First-principles data

* rhombohedral LaAgO₃ (R3̄c, #167): PBEsol DOS within ~0.2 eV of E_F 0.193 states/eV per atom
* rhombohedral BaB₂SnO₆ (R3̄, #148): HSE06 cell volume per atom 12.9 Å³/atom
* orthorhombic NbCoMo₄ (Cmm2, #35), (001)-plane biaxial strain: +2.4%: PBEsol min. optical phonon freq. at Γ (imag. as negative) -59.72 cm⁻¹
* trigonal BiTeF (P3m1, #156), +1.6% strain applied along the [112̄0] axis: LDA (VWN) computed smallest valence-to-conduction band gap at the same k-point 1.137 eV
* trigonal Zr₄In₂BO (P3̄m1, #164): HSE06 (remark: doubtful: it includes the strain energy of another functional's geometry) formation energy from the elements -0.97 eV/atom
* rhombohedral ZnScS₂ (R3̄m, #166): HISS min. optical phonon freq. at Γ (imag. as negative) 70.46 cm⁻¹
* hexagonal ScZrCu₂Ga₂ (P6̄m2, #187): r²SCAN density 6.750 g/cm^3, nearest-neighbor distance averaged over all atoms 2.574 Å, a 4.197 Å, c lattice constant 6.493 Å, average distance from the Sc site to its 14 nearest neighbors 2.995 Å
* Ti3ReCo2 (P4/mmm): OFR2 cell volume per atom 13.5 Å³/atom